Simulation summary

- wurtzite gallium mononitride (#186), Va$_{\mathrm{Ga}}$, charge 0, spin 3/2, about C3v symmetry, nucleus: Ga with 4 N at 1.92 to 1.96 Å, 1.92 Å from the atom with the most spin, mean of 6 alike: r2SCAN on HSE06 geometries ⁶⁹Ga quadrupole coupling constant 8.29 MHz, atomic spin population (Voronoi partitioning) -0.005 electrons
- β-gallium sesquioxide, Va$_{\mathrm{O}}$, charge +1, spin 1/2, on the O site with 3 Ga at a mean 1.91 Å, about Cs symmetry, nucleus: Ga with 3 O at 1.84 to 1.87 Å, with the most spin: HSE06 (remark: this charge is never the stable one) ⁶⁹Ga quadrupole coupling constant 24.0 MHz, EFG asymmetry parameter η 0.38, atomic spin population (Voronoi partitioning) 0.449 electrons, atomic s spin population ρ$_s$ (PAW sphere) 0.111 electrons, l = 1 component of the spin population in the atom's PAW sphere 0.115 electrons, d-orbital spin population in the atom's PAW sphere 0.007 electrons
- InGaZnO$_4$ (indium gallium zinc oxide) (#10), Co$_{\mathrm{Ga}}$, Ga and Zn ordered in rows, charge 0, spin 2, about Cs symmetry, nucleus: Ga with 5 O at 1.88 to 2.10 Å, 3.08 Å from the atom with the most spin: r2SCAN on HSE06 geometries ⁶⁹Ga quadrupole coupling constant 5.57 MHz, atomic spin population (Voronoi partitioning) -0.002 electrons